Computed values

Within DFT-PBEsol, monoclinic silver carbonate (-0.75% (010) biaxial strain) is found to have an elastic strain energy of 0.397 meV atom⁻¹ and an average in-plane stress (σxx + σyy)/2 (tensile > 0) of -0.691 GPa.
Within DFT-HSE06, ScPdAuZn (F-43m) is found to have a compression modulus of 121 GPa.